First-principles data

When PrNi$_4$In (No. 216) is calculated with a learned potential, quasi-harmonic to first order, on a structure that the potential relaxed and DFT didn't, the thermal expansion coefficient along the c axis at 300 K from a machine-learned potential is 13.3 ppm/K.